crystal, symmetry, case, theory, remark, result
Hf2NiAl3, R-3m, "Mn substituting for Hf, 1 in 8", DFT (r2SCAN), "doubtful: the run may have ended in a false, metastable or unconverged electronic or spin state", length of lattice vector a 5.174 angstrom; unit-cell parameter c 12.11 angstrom; mean dopant–neighbour distance over the 16 closest atoms 2.981 angstrom; per-atom volume change ΔV/V0 -2.773 %
Al6P5Sb, "P3m1, No. 156", "Si-on-P substitution (site 5 of 5), substitution level 1/15", DFT (r2SCAN), -, length of lattice vector a 3.933 angstrom; unit-cell parameter c 19.60 angstrom; mean dopant–neighbour distance over the 4 closest atoms 2.394 angstrom; per-atom volume change ΔV/V0 0.278 %
AgAlSnSe4, "Imma, No. 74", -, DFT (r2SCAN), -, length of lattice vector a 7.698 angstrom; b lattice parameter 7.950 angstrom; unit-cell parameter c 11.02 angstrom; D_calc 5.609 g/cm^3; mean NN distance 2.602 angstrom; mean separation ⟨d⟩ between silver and its 4 closest neighbors 2.597 angstrom
Ag2ZnSiO4, "Pc, No. 7", "Cl-on-O substitution (site 1 of 4), substitution level 1/16", DFT (r2SCAN), -, length of lattice vector a 5.564 angstrom; b lattice parameter 5.531 angstrom; unit-cell parameter c 8.852 angstrom; mean distance between the dopant and the closest atom 2.203 angstrom; per-atom volume change ΔV/V0 4.425 %
Mg2Cd3HgS6, "Cm, No. 8", "Sb-on-S substitution (next to 3 Cd and 1 Mg), substitution level 1/18", DFT (r2SCAN), -, length of lattice vector a 15.35 angstrom; b lattice parameter 4.148 angstrom; unit-cell parameter c 9.812 angstrom; mean dopant–neighbour distance over the 4 closest atoms 2.756 angstrom; per-atom volume change ΔV/V0 1.814 %
Pd8Sn, "I4/mmm, No. 139", -, DFT (r2SCAN), -, length of lattice vector a 8.367 angstrom; unit-cell parameter c 3.967 angstrom; D_calc 11.60 g/cm^3; mean NN distance 2.782 angstrom; minimum atomic pair distance r_min 2.774 angstrom
Pb6SnSe4Te3, "Cm, No. 8", "Bi-on-Pb substitution (site 3 of 6), substitution level 1/18", DFT-PBEsol, -, length of lattice vector a 7.601 angstrom; b lattice parameter 4.366 angstrom; unit-cell parameter c 25.56 angstrom; mean dopant–neighbour distance over the 6 closest atoms 3.058 angstrom; per-atom volume change ΔV/V0 -0.065 %
Sr2Pd3InGe4, "P-4m2, No. 115", -, DFT (r2SCAN), -, length of lattice vector a 4.381 angstrom; unit-cell parameter c 10.78 angstrom
BaPt2As2, "I4/mmm, No. 139", -, DFT (r2SCAN), -, length of lattice vector a 4.717 angstrom; unit-cell parameter c 9.821 angstrom
Mg2ScSn, P4/mmm, "In substituting for Sn, 1 in 8", DFT (r2SCAN), -, length of lattice vector a 4.359 angstrom; unit-cell parameter c 4.560 angstrom; mean dopant–neighbour distance over the 12 closest atoms 3.116 angstrom; per-atom volume change ΔV/V0 0.127 %
Nb10Ga6C, "P-31m, No. 162", "Si-on-Ga substitution, substitution level 1/12", DFT (r2SCAN), -, length of lattice vector a 7.734 angstrom; unit-cell parameter c 5.257 angstrom; mean dopant–neighbour distance over the 12 closest atoms 2.842 angstrom; per-atom volume change ΔV/V0 -0.393 %
ZrBr2I2, "P-1, No. 2", "Ta-on-Zr substitution, substitution level 1/6", r²SCAN+D3(BJ), -, length of lattice vector a 7.009 angstrom; b lattice parameter 7.112 angstrom; unit-cell parameter c 7.899 angstrom; mean dopant–neighbour distance over the 2 closest atoms 2.441 angstrom; per-atom volume change ΔV/V0 -0.955 %